Simulation summary

Compound  Space group  System  Method  Remark  Surface energy σ [J/m2]
YTaN2O (0 1 0)  Pmc21  18.4 Å thick film  DFT (PBEsol)  -  0.90
Sr2InSn  Fm-3m  (110) surface, 11.3 Å film  hybrid DFT (HSE06)  doubtful: it includes the strain energy of another functional's geometry  0.49
Rb2MgHF3 (1 0 0)  Immm  6.1 Å thick film  hybrid DFT (HSE06)  -  0.35
Nb2CoSi2  C2/m  (010) surface, 5.5 Å film  MACE-MPA-0 (machine-learned potential)  -  2.53
PtB (platinum monoboride)  I4/mmm  (1 0 0)-oriented surface, 3.8 Å thick film  PET-MAD-S 1.6 (machine-learned potential)  -  2.00
MgY3Pd2CuAl2 (0 1 0)  Amm2  6.2 Å thick film  r²SCAN+rVV10  -  1.64
Mg4AgCu (1 0 0)  I422  6.5 Å thick film  DFT (PBEsol)  -  1.06
LaFeSi3  I4mm  (100) surface, 6.2 Å film  HISS  doubtful: it includes the strain energy of another functional's geometry  1.41